Computed values

At the rev-vdW-DF2 level, the band of the bend of OH bonded to Al and Si (one mode per cell) at the reacting site before the step Al-O-H* + HfCl4 → Al-O-HfCl3* + HCl (earlier: AlMe3 monomer binds at O-H and loses Me as CH4, then H2O replaces the grafted group's Me with OH, releasing CH4 (twice)) on hydroxylated α-cristobalite SiO2(101) (single silanols, 4.9 OH/nm²) (simulation cell of 1.6 nm²) (remark: not checked against measurements) shows an IR intensity per cell with the field normal to the surface of 130 km/mol.